Calculated properties

KAuCdS2 [P2/c]; LDA; hole mass (harmonic mean over directions): 0.819 m_e
hexagonal SrCaOTe [P6₃mc, #186]; PBEsol; hole mass (harmonic mean over directions): 0.683 m_e; shear modulus (Hill average): 18.32 GPa; Young's modulus (Hill average): 48.16 GPa; elastic constant C11: 59.65 GPa; elastic constant C12: 31.55 GPa
trigonal Be₄Zn₂S₃Se₃ [P3m1, #156]; r²SCAN+SOC; hole mass (harmonic mean over directions): 0.477 m_e
cubic AlAsO₄ [F4̄3m, #216]; HSE06 (remark: doubtful); hole mass (harmonic mean over directions): 1.727 m_e
BeZn3S4 [P-43m]; r2SCAN; hole mass (harmonic mean over directions): 0.478 m_e; energy of mixing from ZnS and BeS in the F-43m structure: 19.46 meV/atom
trigonal KAu₃S₂ (potassium gold sulfide) [P3̄m1, #164]; r2SCAN; hole mass (harmonic mean over directions): 0.450 m_e
Rb2HfBr4I2 [C2/m]; r2SCAN (remark: doubtful); hole mass (harmonic mean over directions): 3.596 m_e
orthorhombic Be₂SbN₃ [Cmc2₁, #36]; r2SCAN; hole mass (harmonic mean over directions): 0.615 m_e; shear modulus (Hill average): 123.3 GPa; Young's modulus (Hill average): 299.2 GPa; Poisson's ratio (Hill average): 0.213; longitudinal speed of sound in a polycrystal: 8.079 km/s